Computed values

compound & symmetry & case & method & density of states within about 0.2 eV of the Fermi energy [states/eV per atom] \\
\hline
Nb3Ir & Pm-3n & +2.4% biaxial strain in the (111) plane & vdW-DF2 & 0.760 \\
In3GaNAs3 & R3m & at 8 GPa & DFT-HSE06 & 0.085 \\